Computed values

| crystal | case | functional | remark | result |
|---|---|---|---|---|
| interstitial O near the interface in model 2 of a-SiO$_2$ on a-InGaZnO$_4$ | 1.9 Å from interface 2 in a-SiO$_2$, bonded to 1 O for q = +1 and to 1 In + 1 Si for q = -2 | HSE06 hybrid DFT | one site in one model | M$_{tot}$ (spin) for charge state +1 1 Bohr magnetons; d(O–O), shortest bond of the O atom, q = +1 1.315 Å; IAO charge on the oxygen atom (q = +1) -0.14 e; maximum Hirshfeld spin moment on a single atom (O), charge state +1 0.69 Bohr magnetons |
| H interstitial near the interface of SiO$_2$ on the (0001) and (000-1) faces of 4H-SiC, model 3 | 4.7 Å into the 4H-SiC from interface 2, the C face, (000-1), of 4H-SiC against SiO2, bonded to 1 C at charge +1, bonded to 3 Si at charge -1 | HSE06 hybrid DFT | one site in one model | M$_{tot}$ (spin) for charge state +1 0.00 Bohr magnetons; shortest bond length of the H atom, to C, charge state +1 1.109 Å; IAO charge on the hydrogen atom (q = +1) 0.27 e |